Calculated properties

Task: estimate the r²SCAN ΔSCF result for an Al atom (bonded to 1 O at 1.86 Å and 7 Ti at 2.79 to 3.07 Å; bonded to the added O; in the electrode's outer plane) at interstitial O (1.9 Å into the monoclinic HfO2(001) from the electrode's outer plane) in a stack of monoclinic HfO2(001) between Ti3AlC(001) electrodes (remark: atoms' shifts narrowly missed their lab check; one small model of the interface; the stack's own moments are left out).
Answer: Al 2p XPS peak position in binding energy (EF = 0, calibrated to one measured peak) 72.87 eV